{"compound": "LiGaO2", "space_group": "P3m1", "method": "DFT-LDA", "calculated band gap [eV]": 0.7, "experimental value": "LiGaO2 (Pna21): band gap 5.2 eV"}
{"compound": "SnGeTeSe", "space_group": "#1", "method": "WC", "calculated smallest direct gap [eV]": 0.191}
{"compound": "NbWS4", "space_group": "Cm", "system": "-4.5% uniaxial strain along [010]", "method": "r2SCAN+D3(BJ)", "calculated band gap [eV]": 0.0}
{"compound": "nickeline (NiAs)", "space_group": "#194", "system": "at p = 5 GPa", "method": "DFT (PBEsol)", "lattice constant a [Å]": 3.565, "lattice constant c [Å]": 4.894, "density [g/cm³]": 8.237, "mean distance to the nearest neighbour [Å]": 2.395, "shortest distance from As to its first shell of neighbours [Å]": 2.395, "longest distance from As to its first shell of neighbours [Å]": 2.395, "experimental value": "NiAs (NiAs type, P63/mmc) at ambient pressure: a = 3.619, c = 5.035 Å; NiAs (niccolite, P63/mmc) at ambient pressure: density 8 g/cm³"}
{"compound": "Mg₂SnSiN₄", "space_group": "#82", "system": "+3% (100) biaxial strain, out-of-plane dimension fixed", "method": "DFT (PBEsol)", "remark": "doubtful", "hole mass (harmonic mean over directions) [m_e]": 1.091}
{"compound": "HfZrGe₂O₈", "space_group": "#82", "system": "(001) in-plane biaxial strain of -2.25%", "method": "SevenNet-0 (machine-learned potential)", "volume [Å³/atom]": 10}
{"compound": "In₂SeS", "space_group": "#160", "system": "uniaxial ε_[0001] = +1.5%, ε⊥ = 0", "method": "PBE+D3(BJ)", "remark": "without LO-TO splitting", "top optical phonon [cm-1]": 261}
{"compound": "YNbO₄", "space_group": "#4", "system": "(001) in-plane biaxial strain of -2%", "method": "PET-OMat-S (machine-learned potential)", "energy relative to the unstrained cell [meV/atom]": 9.544, "mean in-plane stress, positive in tension [GPa]": -6.229}
{"compound": "Hg₈S₅Se₃", "space_group": "#156", "method": "SCAN", "remark": "doubtful: it includes the strain energy of another functional's geometry", "energy of formation [eV/atom]": -0.2}
{"compound": "orthorhombic BaTiO₃", "system": "at p = 6 GPa", "method": "HSE06 hybrid DFT", "calculated band gap [eV]": 3.5, "experimental value": "BaTiO3 (tetragonal, P4mm) at ambient pressure: band gap 3.2 eV (approximate)"}
{"compound": "Y₂GeSiO₇", "space_group": "#8", "system": "(010) in-plane biaxial strain of -0.5%", "method": "DFT (PBE)", "longest distance from Ge to its first shell of neighbours [Å]": 1.763, "strain normal to the (010) plane [%]": 0.547}
{"compound": "33R-SiC", "system": "+3% uniaxial strain parallel to [11-20]", "method": "PBEsol+D3", "calculated smallest direct gap [eV]": 2.992, "experimental value": "unstrained SiC (cubic, F-43m): smallest direct gap 6.0 eV (300 K)"}